Calculated properties

the reaction Al(N(CH3)2)2* → Al(N(CH3)2)* + N(CH3)2* on Al-terminated θ-CuAl2(001) precovered with 13.7 O per nm² (surface cell area 1.46 nm²) was studied in optB88-vdW//rev-vdW-DF2 (remark: the same calculation in rev-vdW-DF2 missed its lab check on clean surfaces' barriers; the surface itself rearranges; the layer rearranges into a lower form than its reference; the layer has a lower arrangement that the search missed; the saddle has no imaginary mode on a rigid slab; counts from the reactant's rearranged layer; may include a further rebuilding of the surface), where its reaction barrier measured from the adsorbed reactant equals 0.17 eV.
Within PBEsol on HSE06 geometries, a defect pair of fluorine in an interstitial position and vanadium incorporated on the silicon sublattice in 4H-silicon carbide in #186 (4H polytype, charge +1, spin 1/2, on the quasi-cubic site of Si, about C1 symmetry, nucleus: Si with 4 C at 1.82 to 1.97 Å and 1 V at 2.57 Å, 2.57 Å from the atom with the most spin) (remark: the isotropic part lacks core polarization) is found to have a ²⁹Si isotropic hyperfine coupling constant of -22.7 MHz and a ²⁹Si anisotropic HFCC A_aniso (A∥ = A_iso + 2A_aniso) of -0.47 MHz.
the reaction Ni(acac)2* → Ni(acac)* + acac* on Al/Ni-terminated NiAl(110) precovered with 4.9 C2H5 per nm² (1.64 nm² cell, acac: acetylacetonate) was studied in rev-vdW-DF2 (remark: the layer rearranges into a higher form than its reference, and a lower one may exist; getting through the layer probably has a higher barrier; DFT didn't follow the whole path), where its stretched Ni-O bond length in the TS geometry (bond breaking) equals 2.01 Å, its ν‡ (magnitude of the imaginary frequency, fixed slab) equals 84 1/cm, its net QTAIM charge on the adsorbate in the transition state equals -1.23 e and its change in forward activation energy on including zero-point energy equals -0.07 eV.
A Zn atom (bonded to 4 O; to 5 O without the defect; 3.76 Å from the defect) at interstitial H (charge -1; as H on metal; nearest metals Ga at 1.5 Å, Zn at 2.1 Å, Ga at 2.7 Å, Zn at 2.9 Å and Ga at 3.1 Å) in a-Ga-Zn-O (cation ratio Ga:Zn = 1:1) was studied in LAK on r²SCAN geometries (remark: such values missed their lab check; a learned potential made the glass; usually not the lowest form at this charge; includes a lasting rearrangement of the glass), where its C_Q(⁶⁷Zn) equals 44.2 MHz.
polar o-Hf₀.₅Zr₀.₅O₂ with 3.12% of the cations replaced by Sr and 1.56% of the O sites left vacant as compensation ((111)-oriented film at +1% epitaxial strain, biaxial, one Zr₁₆Hf₁₅SrO₆₃ special quasirandom structure, uniform switching through the Pbcm phase, oxygen ions passing through the cation planes) was studied in r²SCAN+rVV10 (remark: this method missed its lab check; real films switch at far lower fields), where its intrinsic coercive field from the maximum slope of the switching path, forward equals 18.0 MV/cm and its ideal coercive field from the steepest point of the switching energy profile, backward equals 16.3 MV/cm.
An O atom (bonded to 2 Si at 1.63 Å and 1 La at 2.71 Å; bonded to the added La; 4.5 Å into the amorphous SiO2 from the electrode's outer plane) at La on Si's site (3.0 Å into the amorphous SiO2 from the electrode's outer plane) in a stack of W(110)/amorphous SiO₂/W(110) with an excess of 1.8 O atoms nm⁻² was studied in r²SCAN ΔSCF (remark: atoms' shifts narrowly missed their lab check; one small model of the interface; the stack has a lower, rebuilt form; includes a wider rearrangement of the stack; atoms move off their sites), where its O 1s core-level shift (CLS) referenced to the same atom in the defect-free cell equals 0.77 eV.
Within harmonic transition-state theory on r²SCAN+rVV10//rev-vdW-DF2, the dissociation of adsorbed SiH(CH₃)₃ into Si(CH₃)₃* and H* on Ru(0001) bearing 1.3 hexafluoroacetylacetonate per nm² (1.59 nm² cell, hfac: hexafluoroacetylacetonate) (remark: the same calculation in rev-vdW-DF2 missed its lab check on clean surfaces' barriers; an adsorbed state may be short-lived; it may split as it lands; no saddle was found on the path; may be too fast, as any rise to the separated fragments isn't counted) is found to have a lg(k_fwd/s⁻¹) at 200 °C of 12.4, a lg(k_fwd/s⁻¹) at 300 °C of 12.6 and a lg(k_fwd/s⁻¹) at 400 °C of 12.7.
TMCS on bare Au(111) (non-dissociative adsorption, θ = 0.86 nm⁻²) was studied in vdW-DF2 (remark: the same calculation in r2SCAN+rVV10 missed its lab check; the real surface's reconstruction is left out), where its adsorption energy E_ads (negative = exothermic) equals -0.42 eV.
Within ωB97M-V/C-PCM//B3LYP-D4, the aqueous cleavage of the Si-Ge bond of Si(GeH3)3-GeH3 (a cluster model of SiGe) by F⁻ with NH4⁺ (3 further explicit waters, etchant at 1 mol/L, its parts already together, associative path) (remark: this method missed its lab check) is found to have a free energy of the pre-reaction complex with respect to the isolated reactants at 25 °C of 48.5 kJ/mol, a relative Gibbs energy of TS1 (Si-F formation, 25 °C, separated reactants taken as zero) of 77.4 kJ/mol, a ΔG for forming the first intermediate, an adduct, from the separate reactants at 25 °C of 63.4 kJ/mol, a ΔG of TS2 vs. separated reactants (Si–Ge cleavage, 25 °C) of 88.8 kJ/mol, a G(INT2) − G(separated reactants) at 25 °C (bond broken, new group on the center) of 92.3 kJ/mol and a TS3 Gibbs energy vs. free reactants (2 H transfers, 25 °C) of 116.0 kJ/mol.
Within r²SCAN, beryllium hopping between interstitial positions in gallium arsenide (path: the lowest for long-range travel, charge +2) (remark: this method missed its lab check) is found to have a lowest principal component of the activation elastic dipole tensor, transition state minus the orientation average of the ground state (positive if the crystal expands) of -1.8 eV, a middle principal value of the elastic dipole difference between the transition state and the orientational average of the ground state, positive for expansion of -1.8 eV and a ΔP_max, largest principal elastic dipole of the transition state after subtracting the orientation-averaged ground-state dipole (positive for dilatation of the crystal) of 2.7 eV.
A surface Zr atom (bonded to 6 O, and to S of the adsorbate; 1.3 Å below the adsorbate-free surface's top heavy atom) beside reacted MeSH (split into CH3S (on Zr) and H (on O)) on clean m-ZrO₂(1̄11) (coverage = 0.75/nm2) was studied in HSE06 ΔSCF on r²SCAN+rVV10 geometries (remark: its lab check passed, but had no case like this; other products may be lower; less sure for a transition metal in a compound), where its XPS chemical shift of Zr 3d5/2 from the substrate component equals -0.20 eV.
Ga- and V-codoped o-ZrO₂ (Pca2₁), Ga at 3.12% and V at 3.12% of the cation sublattice (cell and ions relaxed to zero stress, single Zr₃₀GaVO₆₄ SQS cell, single-domain state, 1 along the long axis, 3 along P measured from the fluorite phase) was studied in r²SCAN+rVV10 (remark: not checked against measurements), where its elastic stiffness coefficient c11 (Voigt notation) equals 311 GPa, its elastic stiffness coefficient c22 (Voigt notation) equals 370 GPa, its elastic stiffness coefficient c33 (Voigt notation) equals 373 GPa, its elastic stiffness coefficient c23 (Voigt notation) equals 124 GPa, its elastic stiffness coefficient c13 (Voigt notation) equals 95 GPa and its elastic stiffness coefficient c12 (Voigt notation) equals 120 GPa.
A single additional Ge atom in trigonal diniobium nitride in #162 (kick-out configuration on an N site) was studied in r²SCAN, where its Bader charge on Ge equals -1.21 e, its local magnetic moment on Ge equals 0 μB, its defect relaxation volume equals 19.1 Å^3, its minimum Ge-Nb distance equals 2.38 Å and its minimum Ge-N distance equals 2.76 Å.
Pd in solid solution in orthorhombic dimolybdenum carbide in #60 (chemical potentials bounded by the elemental phases or spontaneous vacancy formation, competing compounds not considered) was studied in r²SCAN (remark: not checked against measurements), where its equilibrium activation energy for diffusion by the interstitial mechanism, relative to its most stable site (Mo-rich limit) equals 4.66 eV and its equilibrium activation energy for diffusion by the interstitial mechanism, relative to its most stable site (C-rich limit) equals 4.92 eV.
An O atom (neighbours In at 2.06 Å (which has 5 O), In at 2.11 Å (5 O), In at 2.15 Å (5 O)) in amorphous phase of In-Ga-Zn-O with 10:1:1 cation stoichiometry (no defects, quench #5) was studied in HSE06 ΔSCF on r²SCAN geometries (remark: not checked against measurements; a learned potential made the glass), where its O 1s core-level binding energy shift relative to the O average in the defect-free film equals -0.56 eV.
Within r²SCAN, an O atom (bonded to 4 Zn; 3.86 Å from the defect) at an O vacancy holding one H (charge -1; as H on metal; the missing O was bonded to 1 Ga and 3 Zn; nearest metals Zn at 1.5 Å, Ga at 1.7 Å, Zn at 2.0 Å, Zn at 2.3 Å and Ga at 3.4 Å) in amorphous In-Ga-Zn oxide (In:Ga:Zn = 1:3:6) (remark: such values missed their lab check; a learned potential made the glass; metals trap two of the electrons, and in HSE06 such forms are almost never as stable as charge +1) is found to have a nuclear quadrupole coupling constant C_Q of ¹⁷O of 4.30 MHz and a ηQ of 0.10.
Within HISS, a Ge dangling bond backed by two Ge atoms and one Si atom near the interface of SiO₂ on Si₀.₂₅Ge₀.₇₅(001) at its own lattice constant (0.5 Å into the Si0.25Ge0.75 from interface 2, total charge 0, reaction: Ge• + HCl → Ge-Cl + H) (remark: one path at one site in one model; an end point may not be fully relaxed; not checked against measurements) is found to have an energy of the separated products relative to the separated reactants of 1.17 eV.
the RP-type layered perovskite Ba₄Hf₃O₁₀ (strained film, (001) orientation, -2% biaxial strain, space group Cmce, axes per the ideal Ruddlesden–Popper cell, a ≤ b) was studied in PBEsol (remark: the same calculation in r2SCAN+rVV10 missed its lab check; r2SCAN+rVV10 missed a lab check of how strain shifts anatase's soft mode), where its frequency of the a-polarised soft phonon equals 118 1/cm, its b-axis soft-mode frequency equals 118 1/cm, its c-axis soft-mode frequency equals 132 1/cm, its soft-mode fraction of the ionic dielectric constant along a equals 0.10, its soft-mode fraction of the ionic dielectric constant along b equals 0.10 and its ratio of the soft-mode dielectric strength to the ionic permittivity along c equals 0.20.
Within ωB97X-D3(BJ), the gas-phase ligand exchange Co(tmeda)Cl2 + Zn(C2H5)2 → Co(tmeda)(C2H5)Cl + Zn(C2H5)Cl (tmeda: tetramethylethylenediamine) is found to have a length of the first reactant's cobalt–chlorine bond undergoing reaction of 2.21 Å, a Mayer bond order in reactant 1 of the Co–Cl bond involved in the reaction of 0.85, a Co partial charge in the first reactant (Hirshfeld scheme) of 0.26 e, a reacting Zn-C bond distance in reactant 2 of 1.96 Å, a Mayer's bond order for the reacting zinc-carbon bond in the second-listed reactant of 0.97 and a q(Zn) (Hirshfeld, second reactant) of 0.48 e.
Within harmonic transition-state theory on RPBE//rev-vdW-DF2, the reaction Sc(MeCp)3* → Sc(MeCp)2* + (MeCp)* on Al/Sc-terminated Al3Sc(111) precovered with 6.9 H per nm² (2.03 nm² cell) (remark: the surface itself rearranges; the barrier may be too high, as the path starts above the reactants' lowest state; the search may have missed a lower arrangement of the layer; no saddle was found on the path; may be too fast, as any rise to the separated fragments isn't counted; the reactant is unbound in this method, so this means little) is found to have a lg(k_fwd/s⁻¹) at 200 °C of 5.8, a lg(k_fwd/s⁻¹) at 300 °C of 7.1 and a lg(k_fwd/s⁻¹) at 400 °C of 8.1.
Within RPBE//rev-vdW-DF2, the reaction 1/2 [ScCl3]2(g) + 5/2 SiH2I2(g) → ScSi(s) + 3/2 SiCl2(g) + 5/2 H2(g) + 5 I(g) (remark: this method missed its lab check, putting depositions too far uphill) is found to have a reaction energy (electronic) of 11.68 eV, a reaction free energy ΔG(T = 200 °C, pi = 1 bar for each gas) of 8.52 eV, a reaction free energy ΔG(T = 300 °C, pi = 1 bar for each gas) of 7.89 eV and a reaction free energy ΔG(T = 400 °C, pi = 1 bar for each gas) of 7.26 eV.
Within PBEsol, the band of the antisymmetric Si-C stretch of C bonded to four Si (mixed with the rock of SiH3 bonded to C; the lower in wavenumber of 2 such; 2 modes per cell) at the reacting site after the step Si2H6(g) → SiH3* + SiH3* (at the two atoms of one dimer (bare Si and bare C)) on Si(001)-(2×1) surface terminated with hydrogen except at the reaction site (cell area 2.4 nm²) (remark: not checked against measurements; the product may have lower forms; less sure, as it couples to atoms that were held; rough, from few k-points) is found to have an infrared band strength per cell, summed over the two in-plane axes of 310 km/mol.
Within HSE06, copper in an interstitial position (Cuᵢ) in alpha-germanium selenide in #62 (chemical potentials referenced to the elemental phases) (remark: a lower state may be missing; not checked against measurements) is found to have an energy of formation for net charge +1 with the electron chemical potential at the VBM of -0.07 eV.
Within PBEsol on r²SCAN geometries, potassium incorporated on the aluminum sublattice (KAl) in trigonal Ni₂Al₃ in #164 (lowest-energy inequivalent site) (remark: not checked against measurements) is found to have a K impurity formation energy, referenced to bulk K and bulk Al of 5.13 eV.